1. Ti₂Co [Cmcm]: DFT (r2SCAN) Ti 3d partial density of states at the Fermi level per eV per Ti atom 0.90, Co 3d partial density of states at the Fermi level per eV per Co atom 0.29
2. Sc₃AgAl₂ [P4/mmm]: DFT (r2SCAN) Sc 3d partial density of states at the Fermi level per eV per Sc atom 1.00, Ag 4d partial density of states at the Fermi level per eV per Ag atom 0.11, Al 3p partial density of states at the Fermi level per eV per Al atom 0.21
3. Ca₅Ag₂Sb [I4/mcm]: DFT (r2SCAN) Ca 3d partial density of states at the Fermi level per eV per Ca atom 0.46, Ag 4d partial density of states at the Fermi level per eV per Ag atom 0.022, Sb 5s partial density of states at the Fermi level per eV per Sb atom 0.008, Sb 5p partial density of states at the Fermi level per eV per Sb atom 0.11
4. Ru₂Zn₂P [P4/mbm]: DFT (r2SCAN) Ru 4d partial density of states at the Fermi level per eV per Ru atom 0.51, Zn 3d partial density of states at the Fermi level per eV per Zn atom 0.010, P 3p partial density of states at the Fermi level per eV per P atom 0.22
5. Y3Pd2In2 [Cmmm]: DFT (r2SCAN) Y 4d partial density of states at the Fermi level per eV per Y atom 0.67, Pd 4d partial density of states at the Fermi level per eV per Pd atom 0.11, In 5s partial density of states at the Fermi level per eV per In atom 0.033, In 5p partial density of states at the Fermi level per eV per In atom 0.35
6. LaNiRhGaSb [P4/nmm]: DFT (r2SCAN) Sb 5s partial density of states at the Fermi level per eV per Sb atom 0.036, Sb 5p partial density of states at the Fermi level per eV per Sb atom 0.32
7. SrIn₂Sn₃ [C2/c]: DFT (r2SCAN) Sr 4d partial density of states at the Fermi level per eV per Sr atom 0.34, In 5s partial density of states at the Fermi level per eV per In atom 0.097, In 5p partial density of states at the Fermi level per eV per In atom 0.30, Sn 5s partial density of states at the Fermi level per eV per Sn atom 0.079, Sn 5p partial density of states at the Fermi level per eV per Sn atom 0.46
8. Ba₂CuP₂ [C2/m]: r2SCAN+rVV10 Ba 5d partial density of states at the Fermi level per eV per Ba atom 0.026, Cu 3d partial density of states at the Fermi level per eV per Cu atom 0.012, P 3p partial density of states at the Fermi level per eV per P atom 0.021
9. Ba₂Ag₄Zn₃Sn [P4̄m2]: DFT (r2SCAN) Ba 5d partial density of states at the Fermi level per eV per Ba atom 0.70, Ag 4d partial density of states at the Fermi level per eV per Ag atom 0.038, Zn 3d partial density of states at the Fermi level per eV per Zn atom 0.005, Sn 5s partial density of states at the Fermi level per eV per Sn atom 0.027, Sn 5p partial density of states at the Fermi level per eV per Sn atom 0.65
10. MnAuGa [P6̄m2]: DFT (r2SCAN) Mn 3d partial density of states at the Fermi level per eV per Mn atom 0.38, Au 5d partial density of states at the Fermi level per eV per Au atom 0.075, Ga 4s partial density of states at the Fermi level per eV per Ga atom 0.041, Ga 4p partial density of states at the Fermi level per eV per Ga atom 0.31
11. Zr₂SnSb₃ [P4̄m2]: DFT (r2SCAN) Zr 4d partial density of states at the Fermi level per eV per Zr atom 0.46, Sn 5s partial density of states at the Fermi level per eV per Sn atom 0.041, Sn 5p partial density of states at the Fermi level per eV per Sn atom 0.16, Sb 5s partial density of states at the Fermi level per eV per Sb atom 0.022, Sb 5p partial density of states at the Fermi level per eV per Sb atom 0.23
12. La₃AcRu [C2/m]: DFT (r2SCAN) La 5d partial density of states at the Fermi level per eV per La atom 1.08, La 4f partial density of states at the Fermi level per eV per La atom 0.079, Ac 6d partial density of states at the Fermi level per eV per Ac atom 1.05, Ac 5f partial density of states at the Fermi level per eV per Ac atom 0.13, Ru 4d partial density of states at the Fermi level per eV per Ru atom 0.19